DFT results

B1 In2 Sb3 in I-4m2 was studied in SevenNet-l3i5 (machine-learned potential), where its volume equals 30 Å³ per atom.
Within r2SCAN, In3 Rh2 Ti3 in P-62m is found to have a density of states within about 0.4 eV of the Fermi level of 0.585 states/eV per atom.
Within HSE06, a neutral missing Sr atom (VSr) (16-fold site) in Al7 Sr3 Zn2 in C2/m (supercell of 36 atoms) is found to have a density of states within about 0.4 eV of the Fermi level of 0.317 states/eV per atom.
Within PET-OMat-S (machine-learned potential), Hf at the vanadium position (Hf_V) in Ti1 V4 W1 in F-43m (site fraction 1/16) is found to have a substitution energy of 1.4 eV.
Within r2SCAN, Mg2 Sc4 Si3 Sn1 in Amm2 is found to have a formation energy of -0.7 eV per atom.
Within PBEsol, Au at the Fe position (AuFe) (site 2 of 2) in orthorhombic FeSi2 (site fraction 1/8) (remark: doubtful) is found to have a substitution energy of 3.2 eV.
Within r2SCAN, Ir1 Sn1 in Cmcm is found to have a lattice constant a of 3.999 Å, a lattice constant b of 6.911 Å, a lattice constant c of 5.641 Å, a density of 13.25 g/cm³, a mean distance to the nearest neighbour of 2.703 Å and a mean distance from Sn to its 6 nearest neighbours of 2.703 Å.
Co6 Fe1 Mn5 (010) in Cmmm (17.9 Å thick film) was studied in r²SCAN+rVV10, where its work function equals 4.5 eV.
A neutral missing P atom (VP) (site 4 of 8) in Al7 Ga1 P8 in P3m1 (64-atom host supercell, chemical potentials taken from the elemental phases) was studied in r²SCAN+D3(BJ), where its formation energy equals 4.6 eV.
Ga2 Ir1 V4 Zr1 in I4/mmm was studied in HSE06, where its theoretical band gap equals 0.0 eV.
Within LDA, the (100) surface of Ag2In3 in P4/mbm (11.2 Å film) (remark: doubtful) is found to have a work function of 4.4 eV.
Within r2SCAN, Ag1 Cu3 Ni1 Rh1 in I4/mmm is found to have a formation energy of 0.1 eV per atom.
Bi2 Hg1 Sn2 (001) in P-1 (11.5 Å thick film) was studied in PBEsol, where its mean distance to the nearest neighbour equals 3.005 Å, its distance between the film's outermost nuclei equals 10.17 Å and its shortest distance between two atoms equals 2.936 Å.
Within HISS, Gd2 O1 S2 (010) in P21/c (10.4 Å thick film) is found to have an electron affinity of 3.2 eV.
Within r2SCAN, Si substituting for P (site 3 of 4) in In4P2AsSb in Cm (1 in 8) is found to have a substitution energy of 1.6 eV.
Within r2SCAN, Pb at the In position (Pb_In) in In2 O7 V2 in C2/m (x_Pb = 12.5%) is found to have a net spin moment of the cell of 7 μB and a largest spin moment on one atom of 1.189 μB.